Mg5Pd4In4 (I4/m), (101) surface, 9.9 Å film by r2SCAN meta-GGA => density of states within about 0.2 eV of the Fermi energy 0.383 states/eV per atom